First-principles data

Formula	Symmetry	Functional	Result
Cs₂CePa₂Se₆	No. 12	r2SCAN+rVV10	ΔH_f -1.74 eV atom⁻¹
C16H12CdCl2N4O2	C2/c	r2SCAN+rVV10	n(Cd 4d) per atom summed over filled states 10; centroid of the occupied Cd 4d PDOS (E_VBM = 0) -6.60 eV; n(C 2p) per atom summed over filled states 2.7; centroid of the occupied C 2p PDOS (E_VBM = 0) -4.84 eV; n(O 2p) per atom summed over filled states 4.7; centroid of the occupied O 2p PDOS (E_VBM = 0) -3.21 eV
AgAu₂In₂	No. 59	r²SCAN	reflectance at a wavelength of 450 nm 63 %; reflectance at a wavelength of 550 nm 65 %; reflectance at a wavelength of 633 nm 71 %; reflectance at a wavelength of 650 nm 73 %
ErNi9In2	P4/mbm	r²SCAN	density of states at the Fermi energy 0.77 per eV per atom
Na₃MoO₃F₃	No. 146	r²SCAN	density-of-states mass of conduction electrons 3.3 m_e; 300 K effective density of conduction-band states N_C 1.5e+20 per cm³; energy difference between the first and second conduction bands 0.34 eV; hole mass 14 m_e; m*_DOS,h 24 m_e; effective density of states in the valence band at 300 K 3e+21 per cm³
CaIn₆Sn₅	No. 71	r²SCAN	unscreened Drude plasma frequency ħω_p 5.90 eV; minimum Drude plasma frequency over polarization directions 5.49 eV; first (lowest) plasmon energy 12.00 eV; plasmonic figure of merit −ε′/ε″ at 633 nm 1.2; α_s (opaque sample) 16 %; visible light transmission (VLT) through a 10 nm film 11 %
MnSc2PuO8	Cmmm	r²SCAN	ΔH_f -2.93 eV atom⁻¹
Nd₃Ir₄Ge₁₃	No. 223	r²SCAN	density of states at the Fermi energy including spin-orbit interaction 0.36 per eV per atom